{"formula": "NaFeO2", "sg": "#152", "experiment": "Na2Fe2O4 (phase not stated): formation enthalpy -1330.5 kJ/mol (298 K)", "xc": "HSE", "ΔE_f [eV per atom]": -1.7}
{"formula": "MnCrOF2", "sg": "P21", "xc": "r²SCAN+U", "ΔE_f [eV per atom]": -2.5}
{"formula": "Rb2NaScBr6", "sg": "Fm-3m", "xc": "r²SCAN+rVV10", "ΔE_f [eV per atom]": -2.0}
{"formula": "Sn4As2Se", "sg": "#160", "xc": "r²SCAN+rVV10", "ΔE_f [eV per atom]": -0.2}
{"formula": "TiTa3C", "sg": "P4/nmm", "xc": "r²SCAN", "ΔE_f [eV per atom]": -0.3}
{"formula": "Ti2C", "sg": "P-3m1", "xc": "optB86b-vdW", "ΔE_f [eV per atom]": -0.7}
{"formula": "Li11FeCr2Ti4O18", "sg": "C2/m", "xc": "r²SCAN+U", "ΔE_f [eV per atom]": -2.7}
{"formula": "CrB2", "sg": "#166", "experiment": "CrB2 (P6/mmm): formation enthalpy -30 kcal/mol, or -0.434 eV/atom (298 K)", "xc": "r²SCAN", "ΔE_f [eV per atom]": -0.3}